Computed values

Crystal; Symmetry; System; Functional; Result
Y4TeSe3F4; #8; -; DFT (r2SCAN); "density ρ 5.003 g/cm^3; average distance from each atom to its closest neighbor 2.609 Å; unit-cell parameter a 18.49 Å; unit-cell parameter b 4.081 Å; lattice parameter c 7.066 Å; conventional unit cell angle β 97.58 degrees"
Sc2AsPS8; P1; -; DFT (LDA); calculated band gap 1.08 eV
wolframite InTaO4; #13; +6.75% shear strain between [100] and [010]; DFT (r2SCAN); calculated direct band gap 4.428 eV
ZrScAg8; #83; -; hybrid DFT (HSE06); ΔE_f -0.11 eV per atom